Within DFT-PBEsol, Mg3SSe2 [Cc] is found to have a lowest optical phonon at the zone centre (negative if imaginary) of 57.07 cm⁻¹, a mean electronic relative permittivity of 4.543 and a long-wavelength refractive index (mean over directions) of 2.131.
A (110) film of Ir₄Co₅ (roughly 11 Å in thickness, a {100} face of the cubic parent, outermost cobalt substituted with nickel) was studied in PBEsol+DMFT, where its largest lasting moment of a d shell in the paramagnet equals 0.639 μB, its largest instantaneous moment of a d shell equals 1.560 μB and its mass enhancement of the quasiparticles equals 1.597.
Ga4Te2SeS [Pm] was studied in HSE06+D3, where its volume equals 27.3 Å³/atom.
Within DFT (r2SCAN), the (100) triclinic iridium ditelluride surface (film 9.1 angstroms in thickness) is found to have a mean distance to the nearest neighbour of 2.583 Å, a distance between the film's outermost nuclei of 8.215 Å and a shortest distance between two atoms of 2.514 Å.
YCu₃P₂ [P3̄m1] was studied in DFT-PBEsol (remark: without LO-TO splitting), where its highest zone-center phonon frequency equals 307 cm-1.
Within DFT-PBEsol, the (112̄0) silver aluminium selenide surface [P3m1] (film 5.6 angstroms in thickness) is found to have an ionization energy of 5.63 eV.
Within DFT (r2SCAN), PdAu6Sn [P-6m2] is found to have a lattice constant a of 5.836 Å and a lattice constant c of 4.817 Å.
Within PBEsol+SOC, the (101) La₃Cr₂N₆ surface [I4/mmm] (film 3.7 angstroms in thickness) is found to have a density of states within about 0.2 eV of the Fermi level of 0.445 states/eV per atom and a largest orbital moment on one atom, in size of 0.038 μB.
Within optPBE-vdW, the neutral Se vacancy (site 2 of 2) in Sc₆PtP₂Se₃ [P1̄] (36-atom simulation cell) is found to have a density of states within about 0.4 eV of the Fermi level of 0.577 states/eV per atom.
Within hybrid DFT (HSE06), a neutral P vacancy in B4PAs2Sb [Pmm2] (32-atom cell, from the pure elements) (remark: doubtful: it includes the strain energy of another functional's geometry) is found to have a formation energy of 6.24 eV.
Co₄Ni₃Ag [P4̄m2] was studied in DFT (r2SCAN), where its lattice constant a equals 3.623 Å and its lattice constant c equals 6.990 Å.
CoCuSn₄ [R3̄m] was studied in SOGGA, where its density of states within about 0.2 eV of the Fermi level equals 0.434 states/eV per atom.